compound & space group & system & functional & remark & result \\
\hline
Sr$_6$Mn$_5$O$_{15}$ & R32 & at a temperature of 300 K & r²SCAN+U & - & lattice thermal conductivity (a) 1.4 W/(m K); lattice thermal conductivity (b) 1.4 W/(m K); lattice thermal conductivity (c) 3.3 W/(m K) \\
NH$_4$V(NH$_3$)O(PO$_4$) & P2$_1$ & - & r²SCAN+U+rVV10 & - & calculated non-polar reference's band gap 2.01 eV \\
ordered InAs$_{0.25}$P$_{0.75}$ & P$\bar{4}$3m & - & r2SCAN & - & Frohlich binding (hole) 10 meV; Frohlich binding (electron) 4 meV \\
TaSb$_3$O$_8$ & Pc & - & r2SCAN & signs depend on the cell's orientation & second-harmonic coefficient (d32) 2.64 pm/V; second-harmonic coefficient (d13) -1.62 pm/V; second-harmonic coefficient (d33) -1.17 pm/V; second-harmonic coefficient (d11) -1.06 pm/V; second-harmonic coefficient (d12) -0.73 pm/V; second-harmonic coefficient (d31) 0.18 pm/V \\